First-principles data

* cubic GaAl$_3$P$_4$ [P$\bar{4}$3m, no. 215], Nb-for-Al substitution (Nb$_{Al}$), alloy with ordered site occupancies: r2SCAN Bader charge on Nb for defect charge state q = +2 1.62 e, Bader charge on Nb for defect charge state q = +1 1.51 e, Bader charge on Nb for defect charge state q = 0 1.34 e